First-principles data

Crystal; Case; Functional; Remark; Fermi-contact hyperfine coupling a for silicon-29 [MHz]; ²⁹Si anisotropic hyperfine parameter b (with A∥ = a + 2b) [MHz]
Si; Au-S pair (Au_Si–S_Si), charge +1, spin 1, about C3v symmetry, nucleus: Si with 4 Si at 2.34 to 2.36 Å, 3.85 Å from the atom with the most spin, mean of 6 alike; r2SCAN on HSE06 geometries; "the ground state is unsure; the isotropic part lacks core polarization"; -10.1; -2.10
4H-SiC; defect pair of a vanadium atom occupying a Si lattice site and an interstitial F atom, 4H polytype, charge -1, spin 1/2, on the hexagonal site of Si, about Cs symmetry, nucleus: Si with 1 F at 1.88 Å and 4 C at 1.91 to 1.94 Å, 3.08 Å from the atom with the most spin, mean of 2 alike; PBEsol on HSE06 geometries; "a mean over unlike nuclei or directions; the isotropic part lacks core polarization"; -35.6; -1.94
low quartz (SiO2); Ge-Zr pair (Ge_Si–Zr_Si), charge -1, spin 1/2, about C1 symmetry, nucleus: Si with 4 O at 1.59 to 1.64 Å, 3.08 Å from the atom with the most spin; PBEsol on HSE06 geometries; "a lower, rearranged state exists; the isotropic part lacks core polarization"; -23.0; -2.30